DFT results

GGA-PBEsol gives the band of the antisymmetric Ir-C stretch of CH bonded to two C and Ir (mixed with the rock of CH2 bonded to two C; the lower in wavenumber of 2 such; one mode per cell) at the reacting site after the step O-H* + Ir(EtCp)(cod) → O-Ir(cod)* + EtCpH (cod = 1,5-cyclooctadiene) on α-cristobalite SiO$_2$(101) with a single-silanol density of 4.9 nm⁻² (cell area 1.6 nm²) (remark: not checked against measurements; another conformer than in r2SCAN+rVV10; the product may have lower forms) an IR intensity per cell with the field normal to the surface of 0.1 km/mol.
GGA-PBEsol gives the band of the umbrella of CH3 bonded to C (2 modes per cell) at the reacting site after the step Si-H* + Hf(MeCp)2Me(OMe) → Si-Hf(MeCp)2(OMe)* + CH4 on 2×1-reconstructed (100) face of silicon with one hydrogen atom chemisorbed on every dimer atom (cell area 1.2 nm²) (remark: not checked against measurements; the product may have lower forms) an IR intensity per cell with the field normal to the surface of 2.0 km/mol.